Calculated properties

Q: What does G0W0@ωB97X-D3(BJ)//ωB97X-D3(BJ) give for gaseous BMe3(OMe2) (name: (dimethyl ether)trimethylboron)?
A: The binding energy of occupied level 1 (counted from the highest, with levels of like energy grouped) is 10.2 eV, the binding energy of occupied level 2 (counted from the highest, with levels of like energy grouped) is 11.4 eV, the binding energy of occupied level 3 (counted from the highest, with levels of like energy grouped) is 12.5 eV, the binding energy of occupied level 4 (counted from the highest, with levels of like energy grouped) is 12.6 eV, the binding energy of occupied level 5 (counted from the highest, with levels of like energy grouped) is 12.9 eV and the binding energy of occupied level 6 (counted from the highest, with levels of like energy grouped) is 13.7 eV.

Task: estimate the DFT-HSE06 result for Ga_Al-V_O in alpha-Al2O3 (space group R-3c) (charge -1, spin 1/2, about C1 symmetry, nucleus: O with 4 Al at 1.83 to 2.00 Å, 2.9 Å from the atom with the most spin).
Answer: isotropic ¹⁷O hyperfine coupling a -38.1 MHz, axial ¹⁷O hyperfine coupling b (A∥ = a + 2b) -4.02 MHz, quadrupole coupling eQVzz/h of ¹⁷O 2.26 MHz, field-gradient asymmetry η 0.55, net spin on the atom (in its Voronoi cell) 0.031 electrons and net s spin on the atom (in its PAW sphere) 0.004 electrons